Computed values

## GaAs (gallium arsenide), As–vacancy defect pair (As(Ga)–V(Ga)), charge -2, spin 1/2, about Cs symmetry, nucleus: As with 3 Ga at 2.46 Å and 1 As at 2.58 Å, with the most spin
r2SCAN on HSE06 geometries results
remark: the isotropic part lacks core polarization; in a test radical the isotropic part was over 25% off the all-electron value
A_iso(⁷⁵As): 270 MHz
b(⁷⁵As) (anisotropic hf term, A∥ = a + 2b): 58.6 MHz